We ran a search for other structures (r²SCAN+rVV10, from learned potentials' guesses) on NaIn4Bi3 (P-3m1) and found that its energy of the lowest competing structure found in a search relative to this crystal is -22 meV per atom.